{"compound": "orthorhombic GaCu4Sc", "space_group": "Cmmm, #65", "method": "GGA-PBEsol", "ΔEf [eV/atom]": -0.26}